Q: What does HSE06 hybrid DFT give for the complex formed by an interstitial H atom and a vacant O site in sapphire (Al$_2$O$_3$) (remark: the atom fills the vacancy)?
A: The E(3+/1+) - E$_{VBM}$ is 2.01 eV, the E$_{CBM}$ - E(3+/1+) is 6.10 eV, the E(1+/1-) - E$_{VBM}$ is 6.97 eV and the E$_{CBM}$ - E(1+/1-) is 1.14 eV.

Task: estimate the r2SCAN with HSE06 band edges result for Ag vacancy in AgI3O8 [Pnc2] (site 2a at 0 0 0) (remark: further charges may be stable).
Answer: E(0/1-) - E$_{VBM}$ 0.94 eV and E$_{CBM}$ - E(0/1-) 2.79 eV

Task: estimate the r2SCAN with HSE06 band edges result for S at the P position in Ag$_2$P$_3$ [C2/m, monoclinic] (site 8j at 0.17 0.38 0.68).
Answer: E(1+/0) - E$_{VBM}$ 0.90 eV, E$_{CBM}$ - E(1+/0) 0.12 eV, E(0/1-) - E$_{VBM}$ 0.93 eV and E$_{CBM}$ - E(0/1-) 0.09 eV

Task: estimate the HSE06 hybrid DFT result for a vacant Hg site in CsLiHgTe$_2$ [I$\bar{4}$m2, tetragonal] (remark: further charges may be stable).
Answer: E(2+/0) - E$_{VBM}$ 0.27 eV, E$_{CBM}$ - E(2+/0) 1.23 eV, E(0/2-) - E$_{VBM}$ 0.74 eV and E$_{CBM}$ - E(0/2-) 0.76 eV